Computed values

When the (100) surface of MnCu2SiS4 [I-42m] (7.9 Å film) is calculated with HISS, the net spin moment is 0.62 μB/atom.
When a free-standing 2D crystal of V3WSe8 [Cm] (2 layers) is calculated with r2SCAN+rVV10, the net spin moment is 0.23 μB/atom.
When InPd2AgNi [Cm] is calculated with r²SCAN, the net spin moment is 0.25 μB/atom.
When a slab model of the (11-20) surface of AuPt2Fe (about 8 Å thick, with Li for the outermost Au) is calculated with HSE06, the net spin moment is 1.02 μB/atom.
We ran PBEsol on HgGd [Pm-3m] and found that its net spin moment is 3.74 μB/atom.
We ran HISS on the (100) surface of BaCoO3 (barium cobaltite) [Cmcm] (8.5 Å film) and found that its net spin moment is 0.60 μB/atom.
When the (11-20) surface of Ni3PdPt2 [P3m1] (5.3 Å film) is calculated with PBEsol, the net spin moment is 0.56 μB/atom.
We ran HSE06 on the (110) surface of Ir2FeTi3 [P4/mmm] (4.1 Å film) and found that its net spin moment is 0.31 μB/atom.